As3Cs2 (Fmmm, #69), neutral Cs self-interstitial, 30-atom simulation cell, Cs-rich chemical potentials by r²SCAN+D4 (remark: doubtful: it includes the strain energy of another functional's geometry) → defect formation energy 0.37 eV
PdS8Ti4 (C2/m, #12), neutral Pd self-interstitial, 26-atom cell, chemical potentials of the pure elements by hybrid DFT (HSE06) (remark: doubtful: it includes the strain energy of another functional's geometry) → defect formation energy 0.06 eV